{"formula": "SrMnNiAs2", "sg": "#119", "xc": "PBEsol", "density of states within about 0.2 eV of the Fermi energy [states/eV per atom]": 0.603, "spin polarization near E_F [%]": 37.71, "Voigt–Reuss–Hill shear modulus [GPa]": 29.55, "Hill-averaged Young's modulus [GPa]": 77.49, "elastic modulus C11 [GPa]": 127.0, "elastic modulus C12 [GPa]": 41.89}
{"formula": "β-MgMoO4", "case": "substitutional tin on the molybdenum site (SnMo) (site 2 of 2), 1-in-4 replacement", "xc": "DD-r²SCANH", "computed E_LUMO − E_HOMO [eV]": 3.793, "total spin moment m_s of the cell [μB]": 2, "largest single-site spin moment (m_max) [μB]": 0.817}
{"formula": "Rh5Al(101) slab", "sg": "#123", "case": "slab thickness = 10.6 Å", "xc": "r²SCAN+SOC", "work function φ [eV]": 4.5}
{"formula": "LaRuSi2(010) slab", "sg": "#11", "case": "slab thickness = 6.1 Å", "xc": "PET-MAD-S 1.6 (machine-learned potential)", "surface energy [J m⁻²]": 1.5}
{"formula": "RhPtPd4(001) slab", "sg": "#12", "case": "slab thickness = 8.4 Å", "xc": "HSE06", "work function φ [eV]": 5.3}
{"formula": "CaMnFeGe2", "sg": "I-4m2", "xc": "PBEsol", "density of states within about 0.4 eV of the Fermi energy [states/eV per atom]": 0.602, "spin polarization near E_F [%]": -30.80, "largest single-site spin moment (m_max) [μB]": 2.214}
{"formula": "Al3In5O12", "sg": "#44", "xc": "SevenNet-0 (machine-learned potential)", "E_f [eV per atom]": -1.9}
{"formula": "D022 Pd3In", "case": "substitutional lithium on the indium site (LiIn), 1-in-8 replacement", "xc": "r²SCAN+SOC", "remark": "doubtful", "substitutional energy [eV]": 1.3}
{"formula": "Ir2NiCu2Al3", "sg": "#35", "case": "neutral iridium-on-copper antisite (IrCu), 32 atoms/cell", "xc": "MS-B86bl", "density of states within about 0.4 eV of the Fermi energy [states/eV per atom]": 0.508}
{"formula": "Hf3CuGa3", "sg": "C2/m", "case": "Ta substituting for Hf (9-fold site), 8.33% Ta", "xc": "r²SCAN+SOC", "density of states within about 0.4 eV of the Fermi energy [states/eV per atom]": 0.516}
{"formula": "Co3Pt4Ni2", "sg": "C2/m", "xc": "r2SCAN", "shortest interatomic distance d_min [Å]": 2.541}
{"formula": "Rh6B2Sn3Bi2", "sg": "#189", "case": "neutral bismuth-site vacancy (VBi), 26-atom cell, chemical potentials of the pure elements", "xc": "PBEsol", "ΔE_f [eV]": 2.1}
{"formula": "SiO2", "sg": "#51", "case": "neutral silicon-site vacancy (VSi) (site 1 of 2), 36 atoms/cell", "xc": "LDA", "total spin moment m_s of the cell [μB]": 4, "largest single-site spin moment (m_max) [μB]": 0.539}
{"formula": "AgAuS2(010) slab", "sg": "#12", "case": "slab thickness = 3.6 Å", "xc": "PBEsol", "work function φ [eV]": 5.8}
{"formula": "MnAlSi", "sg": "#62", "case": "neutral aluminum-site vacancy (VAl), 24 atoms/cell", "xc": "r2SCAN", "remark": "doubtful", "mean radial displacement of the defect's first coordination shell (positive outward) [Å]": -0.054, "max. displacement of host atoms [Å]": 0.269}
{"formula": "Pb4SnS2Se3", "sg": "#160", "case": "substitutional bismuth on the selenium site (BiSe) (site 3 of 3), 1-in-12 replacement", "xc": "r2SCAN", "substitutional energy [eV]": 2.1}